DFT results

Cs2NaLi3As2 in Pm, Hg substituting for Na, 1 in 4 by mBEEF (remark: doubtful: it includes the strain energy of another functional's geometry) → ΔE$_{sub}$ 0.6 eV